Simulation summary

Ga₇InSe₆S₂ (P3m1, no. 156) (-1% strain applied along the [112̄0] axis) was studied in rVV10 (remark: without LO-TO splitting), where its maximum zone-center phonon frequency (no LO-TO splitting) equals 306 cm^-1.